compound & symmetry & method & remark & maximum zone-center phonon frequency (no LO-TO splitting) [cm^-1] \\
\hline
ordered LaGa$_{0.5}$Al$_{0.5}$O$_3$ & R$\bar{3}$, no. 148 & r2SCAN & without LO-TO splitting & 745 \\
ScGaO3 & P63/mmc & r2SCAN & without LO-TO splitting & 692 \\
BeSiN$_2$ & Pna2$_1$, no. 33 & r2SCAN & without LO-TO splitting & 1078 \\
Hg$_2$PCl$_2$ & C2/m, no. 12 & r2SCAN+rVV10 & without LO-TO splitting & 477 \\